Calculated properties

amorphous InGaZnO4 (a-InGaZnO4), O atom (bonded to 2 In, 1 Ga and 1 Zn; 3.75 Å from the defect) at an O vacancy (charge +2; the missing O was bonded to 1 Ga and 3 Zn; nearest metals Zn at 2.1 Å, Zn at 2.6 Å, Zn at 2.7 Å, Ga at 2.9 Å and In at 3.5 Å) by DFT-r2SCAN (remark: not checked against measurements; a learned potential made the glass; without the cell's charged background, about 0.2 eV higher per unit of positive charge; with the core hole its sign may differ) → initial-state O 1s core-level shift (CLS) from the mean O binding energy in the defect-free film 0.11 eV, initial-state O 1s core-level shift (CLS) from the same atom's binding energy in the pristine structure 0.00 eV